Computed values

When Ba₂CaYTe₄ [P2/m] is calculated with r2SCAN+rVV10, the average volume per atom is 36 Å3/atom.